First-principles data

| Crystal | Symmetry | Case | Theory | Remark | Result |
|---|---|---|---|---|---|
| LiEu4B3N6 | Im-3m | neutral B vacancy, B-rich | r²SCAN | - | formation energy of the unrelaxed defect 5.09 eV; variation of the total magnetic moment -3 μ_B |
| tetragonal SrAg2F8 | I422 | neutral Ag monovacancy, Ag-rich limit | r²SCAN | - | formation energy of the unrelaxed defect 7.98 eV; variation of the total magnetic moment 1 μ_B |
| tetragonal La2MnAgAs2O2 | P-4m2 | neutral Ag monovacancy, Ag-rich limit | r²SCAN | - | formation energy of the unrelaxed defect 1.07 eV; variation of the total magnetic moment -1 μ_B |
| cuprostibite (Cu2Sb) | - | neutral Sb monovacancy, Sb-rich limit | r²SCAN | ends as Cu on Sb's site beside a vacancy of Cu | formation energy of the unrelaxed defect 1.74 eV; variation of the total magnetic moment 0.0 μ_B |
| cubic Sr3Ir4Sn13 | Pm-3n | neutral Sn monovacancy, Wyckoff 2a, (x, y, z) = (0, 0, 0), Sn-rich chemical potentials | r²SCAN | Another defect let the crystal relax to a form that is 3 meV per atom lower, so the crystal may be unstable, though in a metal so small a gain may come from the sampling of k-points | formation energy of the unrelaxed defect 0.15 eV; variation of the total magnetic moment 0.0 μ_B |
| orthorhombic Ba2Zn2F9 | Pnma | neutral Ba monovacancy, Wyckoff position 4c at (0.04, 0.25, 0.22), Ba-rich limit | r²SCAN | - | formation energy of the unrelaxed defect 14.37 eV; variation of the total magnetic moment 2 μ_B |
| tetragonal BaLa2ZnS5 | I4/mcm | neutral S monovacancy, Wyckoff position 4c at (0, 0, 0), S-rich limit | r²SCAN | - | formation energy of the unrelaxed defect 4.40 eV |
| tetragonal ordered ZnTe0.25Se0.5S0.25 | I-42m | neutral S monovacancy, S-rich limit | r²SCAN | - | formation energy of the unrelaxed defect 4.48 eV; variation of the total magnetic moment 0.0 μ_B |
| Y6Ge3SeS2 | C2/m | neutral Se vacancy, Se-rich | r²SCAN | - | formation energy of the unrelaxed defect 4.91 eV |
| LaRu4B4 | P42/n | neutral Ru vacancy, Ru-rich | r²SCAN | - | formation energy of the unrelaxed defect 3.16 eV; variation of the total magnetic moment 0.0 μ_B |
| monoclinic ordered CuInTe1.5S0.5 | C2 | neutral Cu monovacancy, Cu-rich limit | r2SCAN+rVV10 | - | formation energy of the unrelaxed defect 0.41 eV |
| orthorhombic SiS | Cmc2_1 | neutral S monovacancy, S-rich limit | r2SCAN+rVV10 | - | formation energy of the unrelaxed defect 2.99 eV; variation of the total magnetic moment 0.0 μ_B |